Computed values

Q: What does the Boltzmann equation for a metal (on r2SCAN's electron-phonon coupling, with PBEsol's spin-orbit correction) give for Hf2SnN MAX phase (P63/mmc) (spin-orbit: if heavy)?
A: The r2SCAN electron-phonon resistivity at room temperature, SOC-corrected where applicable is 18.62 μΩ cm, the phonon-limited resistivity along the most conductive direction at room temperature is 14.26 μΩ cm, the maximum-to-minimum directional resistivity ratio is 3.36, the electron λ$_{mfp}$ (300 K, r2SCAN, any SOC correction applied) is 7.1 nm, the Drude relaxation time at room temperature (r2SCAN, with any spin-orbit correction) is 8.6 fs and the 300 K resistivity of 8-nm-wide square nanowires from r2SCAN, corrected for spin-orbit interaction where applicable is 21.9 μΩ cm.

Q: What does the Boltzmann equation for a metal (on r2SCAN's electron-phonon coupling, with PBEsol's spin-orbit correction) give for In$_{8}$Au$_{5}$Rb$_{2}$ (P$\bar{3}$m1) (spin-orbit: if heavy)?
A: The r2SCAN electron-phonon resistivity at room temperature, SOC-corrected where applicable is 32.34 μΩ cm, the phonon-limited resistivity along the most conductive direction at room temperature is 21.66 μΩ cm, the maximum-to-minimum directional resistivity ratio is 109.62, the electron λ$_{mfp}$ (300 K, r2SCAN, any SOC correction applied) is 9.7 nm, the Drude relaxation time at room temperature (r2SCAN, with any spin-orbit correction) is 11.5 fs and the 300 K resistivity of 8-nm-wide square nanowires from r2SCAN, corrected for spin-orbit interaction where applicable is 37.2 μΩ cm.

Q: What does phonons alone in r2SCAN, at 300 K give for TiVTc2 (Fm-3m) (spin-orbit: if heavy)?
A: The r2SCAN electron-phonon resistivity at room temperature, SOC-corrected where applicable is 9.04 μΩ cm and the electron λ$_{mfp}$ (300 K, r2SCAN, any SOC correction applied) is 8.8 nm.

Q: What does the Boltzmann equation for a metal (on r2SCAN's electron-phonon coupling, with PBEsol's spin-orbit correction) give for ScSiTe (P$\bar{3}$m1) (spin-orbit: if heavy)?
A: The r2SCAN electron-phonon resistivity at room temperature, SOC-corrected where applicable is 43.64 μΩ cm, the phonon-limited resistivity along the most conductive direction at room temperature is 29.70 μΩ cm, the maximum-to-minimum directional resistivity ratio is 23.74, the electron λ$_{mfp}$ (300 K, r2SCAN, any SOC correction applied) is 9.4 nm, the Drude relaxation time at room temperature (r2SCAN, with any spin-orbit correction) is 12.7 fs and the 300 K resistivity of 8-nm-wide square nanowires from r2SCAN, corrected for spin-orbit interaction where applicable is 48.7 μΩ cm.

Q: What does the Boltzmann equation for a metal (on r2SCAN's electron-phonon coupling, with PBEsol's spin-orbit correction) give for Lu$_{3}$Ge$_{2}$Si$_{2}$ (Immm) (spin-orbit: if heavy)?
A: The r2SCAN electron-phonon resistivity at room temperature, SOC-corrected where applicable is 34.84 μΩ cm, the electrical resistivity due to phonon scattering at room temperature in the direction of highest conductivity (r²SCAN plus any spin-orbit coupling correction) is 22.51 μΩ cm, the resistivity along the most resistive direction divided by that along the least resistive (r²SCAN, any spin-orbit correction included) is 2.69, the electron λ$_{mfp}$ (300 K, r2SCAN, any SOC correction applied) is 8.6 nm, the τ$_{Drude}$(300 K) is 13.1 fs and the 300 K resistivity of 8-nm-wide square nanowires from r2SCAN, corrected for spin-orbit interaction where applicable is 40.6 μΩ cm.

Q: What does the Boltzmann equation for a metal (on r2SCAN's electron-phonon coupling, with PBEsol's spin-orbit correction) give for In$_{2}$CsSbAs (Pmmn) (spin-orbit: if heavy)?
A: The r2SCAN electron-phonon resistivity at room temperature, SOC-corrected where applicable is 48.51 μΩ cm, the phonon-limited resistivity along the most conductive direction at room temperature is 23.32 μΩ cm, the maximum-to-minimum directional resistivity ratio is 168.29, the electron λ$_{mfp}$ (300 K, r2SCAN, any SOC correction applied) is 8.6 nm, the Drude relaxation time at room temperature (r2SCAN, with any spin-orbit correction) is 8.2 fs and the 300 K resistivity of 8-nm-wide square nanowires from r2SCAN, corrected for spin-orbit interaction where applicable is 38.5 μΩ cm.

Q: What does the Boltzmann equation for a metal (on r2SCAN's electron-phonon coupling, with PBEsol's spin-orbit correction) give for CsCl-type AlIr (spin-orbit: if heavy)?
A: The r2SCAN electron-phonon resistivity at room temperature, SOC-corrected where applicable is 4.50 μΩ cm, the electrical resistivity due to phonon scattering at room temperature in the direction of highest conductivity (r²SCAN plus any spin-orbit coupling correction) is 4.50 μΩ cm, the resistivity along the most resistive direction divided by that along the least resistive (r²SCAN, any spin-orbit correction included) is 1.00, the electron λ$_{mfp}$ (300 K, r2SCAN, any SOC correction applied) is 95.0 nm, the Drude relaxation time at room temperature (r2SCAN, with any spin-orbit correction) is 68.9 fs and the 300 K resistivity of 8-nm-wide square nanowires from r2SCAN, corrected for spin-orbit interaction where applicable is 42.1 μΩ cm.

Task: estimate the phonons alone in r2SCAN, at 300 K result for ScNiZnAl (F-43m) (spin-orbit: if heavy).
Answer: r2SCAN electron-phonon resistivity at room temperature, SOC-corrected where applicable 24.36 μΩ cm and electron λ$_{mfp}$ (300 K, r2SCAN, any SOC correction applied) 6.4 nm

Q: What does the Boltzmann equation for a metal (on r2SCAN's electron-phonon coupling, with PBEsol's spin-orbit correction) give for Os$_{2}$TlO$_{2}$Br$_{4}$ (Cmmm) (spin-orbit: if heavy)?
A: The r2SCAN electron-phonon resistivity at room temperature, SOC-corrected where applicable is 18.70 μΩ cm, the phonon-limited resistivity along the most conductive direction at room temperature is 7.06 μΩ cm, the maximum-to-minimum directional resistivity ratio is 20.48, the electron λ$_{mfp}$ (300 K, r2SCAN, any SOC correction applied) is 9.1 nm and the Drude relaxation time at room temperature (r2SCAN, with any spin-orbit correction) is 22.6 fs.

Task: estimate the the Boltzmann equation for a metal (on r2SCAN's electron-phonon coupling, with PBEsol's spin-orbit correction) result for HfTiN2 (P63/mmc) (spin-orbit: if heavy).
Answer: r2SCAN electron-phonon resistivity at room temperature, SOC-corrected where applicable 46.16 μΩ cm, electrical resistivity due to phonon scattering at room temperature in the direction of highest conductivity (r²SCAN plus any spin-orbit coupling correction) 26.57 μΩ cm, resistivity along the most resistive direction divided by that along the least resistive (r²SCAN, any spin-orbit correction included) 2.75, electron λ$_{mfp}$ (300 K, r2SCAN, any SOC correction applied) 4.6 nm, Drude relaxation time at room temperature (r2SCAN, with any spin-orbit correction) 9.5 fs and 300 K resistivity of 8-nm-wide square nanowires from r2SCAN, corrected for spin-orbit interaction where applicable 34.4 μΩ cm

Q: What does the Boltzmann equation for a metal (on r2SCAN's electron-phonon coupling, with PBEsol's spin-orbit correction) give for HfMgH$_{4}$ (R$\bar{3}$m) (spin-orbit: if heavy)?
A: The r2SCAN electron-phonon resistivity at room temperature, SOC-corrected where applicable is 17.21 μΩ cm, the phonon-limited resistivity along the most conductive direction at room temperature is 11.48 μΩ cm, the maximum-to-minimum directional resistivity ratio is 807.71, the electron λ$_{mfp}$ (300 K, r2SCAN, any SOC correction applied) is 15.6 nm, the Drude relaxation time at room temperature (r2SCAN, with any spin-orbit correction) is 19.8 fs and the 300 K resistivity of 8-nm-wide square nanowires from r2SCAN, corrected for spin-orbit interaction where applicable is 21.7 μΩ cm.

Task: estimate the the Boltzmann equation for a metal (on r2SCAN's electron-phonon coupling, with PBEsol's spin-orbit correction) result for Pd$_{2}$TeSe$_{2}$ (R$\bar{3}$m) (spin-orbit: if heavy).
Answer: r2SCAN electron-phonon resistivity at room temperature, SOC-corrected where applicable 37.35 μΩ cm, electrical resistivity due to phonon scattering at room temperature in the direction of highest conductivity (r²SCAN plus any spin-orbit coupling correction) 29.83 μΩ cm, resistivity along the most resistive direction divided by that along the least resistive (r²SCAN, any spin-orbit correction included) 2.52, electron λ$_{mfp}$ (300 K, r2SCAN, any SOC correction applied) 5.7 nm, Drude relaxation time at room temperature (r2SCAN, with any spin-orbit correction) 9.4 fs and 300 K resistivity of 8-nm-wide square nanowires from r2SCAN, corrected for spin-orbit interaction where applicable 46.9 μΩ cm

Q: What does phonons alone in r2SCAN, at 300 K give for Nb$_{2}$BAs (P6$_{3}$/mmc) (spin-orbit: if heavy)?
A: The r2SCAN electron-phonon resistivity at room temperature, SOC-corrected where applicable is 32.01 μΩ cm and the electron λ$_{mfp}$ (300 K, r2SCAN, any SOC correction applied) is 8.7 nm.

Q: What does phonons alone in r2SCAN, at 300 K give for Ti2GaC (R-3m) (spin-orbit: if heavy)?
A: The r2SCAN electron-phonon resistivity at room temperature, SOC-corrected where applicable is 15.42 μΩ cm and the electron λ$_{mfp}$ (300 K, r2SCAN, any SOC correction applied) is 10.7 nm.

Task: estimate the the Boltzmann equation for a metal (on r2SCAN's electron-phonon coupling, with PBEsol's spin-orbit correction) result for Au$_{5}$Ag$_{2}$Pd$_{5}$ (P$\bar{4}$m2) (spin-orbit: if heavy).
Answer: r2SCAN electron-phonon resistivity at room temperature, SOC-corrected where applicable 3.93 μΩ cm, electrical resistivity due to phonon scattering at room temperature in the direction of highest conductivity (r²SCAN plus any spin-orbit coupling correction) 3.44 μΩ cm, resistivity along the most resistive direction divided by that along the least resistive (r²SCAN, any spin-orbit correction included) 1.59, electron λ$_{mfp}$ (300 K, r2SCAN, any SOC correction applied) 56.4 nm, τ$_{Drude}$(300 K) 69.8 fs and 300 K resistivity of 8-nm-wide square nanowires from r2SCAN, corrected for spin-orbit interaction where applicable 34.3 μΩ cm

Q: What does phonons alone in r2SCAN, at 300 K give for Ba$_{2}$C$_{12}$HF (P$\bar{6}$m2) (spin-orbit: if heavy)?
A: The r2SCAN electron-phonon resistivity at room temperature, SOC-corrected where applicable is 9.98 μΩ cm and the electron λ$_{mfp}$ (300 K, r2SCAN, any SOC correction applied) is 19.1 nm.

Task: estimate the the Boltzmann equation for a metal (on r2SCAN's electron-phonon coupling, with PBEsol's spin-orbit correction) result for CsCl-type OsTi (spin-orbit: if heavy).
Answer: r2SCAN electron-phonon resistivity at room temperature, SOC-corrected where applicable 5.17 μΩ cm, electrical resistivity due to phonon scattering at room temperature in the direction of highest conductivity (r²SCAN plus any spin-orbit coupling correction) 5.17 μΩ cm, resistivity along the most resistive direction divided by that along the least resistive (r²SCAN, any spin-orbit correction included) 1.00, electron λ$_{mfp}$ (300 K, r2SCAN, any SOC correction applied) 54.1 nm, τ$_{Drude}$(300 K) 62.6 fs and 300 K resistivity of 8-nm-wide square nanowires from r2SCAN, corrected for spin-orbit interaction where applicable 36.6 μΩ cm

Q: What does phonons alone in r2SCAN, at 300 K give for NbZr$_{2}$B$_{6}$ (P6/mmm) (spin-orbit: if heavy)?
A: The r2SCAN electron-phonon resistivity at room temperature, SOC-corrected where applicable is 7.44 μΩ cm and the electron λ$_{mfp}$ (300 K, r2SCAN, any SOC correction applied) is 15.1 nm.

Task: estimate the the Boltzmann equation for a metal (on r2SCAN's electron-phonon coupling, with PBEsol's spin-orbit correction) result for Os$_{5}$Zr$_{4}$Sc (R$\bar{3}$m) (spin-orbit: if heavy).
Answer: r2SCAN electron-phonon resistivity at room temperature, SOC-corrected where applicable 3.62 μΩ cm, electrical resistivity due to phonon scattering at room temperature in the direction of highest conductivity (r²SCAN plus any spin-orbit coupling correction) 3.48 μΩ cm, resistivity along the most resistive direction divided by that along the least resistive (r²SCAN, any spin-orbit correction included) 1.13, electron λ$_{mfp}$ (300 K, r2SCAN, any SOC correction applied) 56.2 nm, τ$_{Drude}$(300 K) 60.2 fs and 300 K resistivity of 8-nm-wide square nanowires from r2SCAN, corrected for spin-orbit interaction where applicable 26.4 μΩ cm

Task: estimate the the Boltzmann equation for a metal (on r2SCAN's electron-phonon coupling, with PBEsol's spin-orbit correction) result for Ta3Tc (P4/mmm) (spin-orbit: if heavy).
Answer: r2SCAN electron-phonon resistivity at room temperature, SOC-corrected where applicable 7.93 μΩ cm, electrical resistivity due to phonon scattering at room temperature in the direction of highest conductivity (r²SCAN plus any spin-orbit coupling correction) 7.24 μΩ cm, resistivity along the most resistive direction divided by that along the least resistive (r²SCAN, any spin-orbit correction included) 1.35, electron λ$_{mfp}$ (300 K, r2SCAN, any SOC correction applied) 11.4 nm, Drude relaxation time at room temperature (r2SCAN, with any spin-orbit correction) 14.2 fs and 300 K resistivity of 8-nm-wide square nanowires from r2SCAN, corrected for spin-orbit interaction where applicable 17.5 μΩ cm

Task: estimate the the Boltzmann equation for a metal (on r2SCAN's electron-phonon coupling, with PBEsol's spin-orbit correction) result for BiIn3Te2 (P-3m1) (spin-orbit: if heavy).
Answer: r2SCAN electron-phonon resistivity at room temperature, SOC-corrected where applicable 32.28 μΩ cm, electrical resistivity due to phonon scattering at room temperature in the direction of highest conductivity (r²SCAN plus any spin-orbit coupling correction) 30.22 μΩ cm, resistivity along the most resistive direction divided by that along the least resistive (r²SCAN, any spin-orbit correction included) 1.11, electron λ$_{mfp}$ (300 K, r2SCAN, any SOC correction applied) 7.7 nm, Drude relaxation time at room temperature (r2SCAN, with any spin-orbit correction) 7.5 fs and 300 K resistivity of 8-nm-wide square nanowires from r2SCAN, corrected for spin-orbit interaction where applicable 61.7 μΩ cm

Q: What does phonons alone in r2SCAN, at 300 K give for MgSc$_{5}$B$_{4}$N$_{4}$ (R$\bar{3}$m) (spin-orbit: if heavy)?
A: The r2SCAN electron-phonon resistivity at room temperature, SOC-corrected where applicable is 33.75 μΩ cm and the electron λ$_{mfp}$ (300 K, r2SCAN, any SOC correction applied) is 13.4 nm.

Q: What does the Boltzmann equation for a metal (on r2SCAN's electron-phonon coupling, with PBEsol's spin-orbit correction) give for In2BiTe (P4/mmm) (spin-orbit: if heavy)?
A: The r2SCAN electron-phonon resistivity at room temperature, SOC-corrected where applicable is 33.35 μΩ cm, the electrical resistivity due to phonon scattering at room temperature in the direction of highest conductivity (r²SCAN plus any spin-orbit coupling correction) is 32.64 μΩ cm, the resistivity along the most resistive direction divided by that along the least resistive (r²SCAN, any spin-orbit correction included) is 1.03, the electron λ$_{mfp}$ (300 K, r2SCAN, any SOC correction applied) is 5.6 nm, the Drude relaxation time at room temperature (r2SCAN, with any spin-orbit correction) is 4.7 fs and the 300 K resistivity of 8-nm-wide square nanowires from r2SCAN, corrected for spin-orbit interaction where applicable is 40.9 μΩ cm.

Task: estimate the phonons alone in r2SCAN, at 300 K result for Ca4YScN4 (P-3m1) (spin-orbit: if heavy).
Answer: r2SCAN electron-phonon resistivity at room temperature, SOC-corrected where applicable 7.83 μΩ cm and electron λ$_{mfp}$ (300 K, r2SCAN, any SOC correction applied) 58.4 nm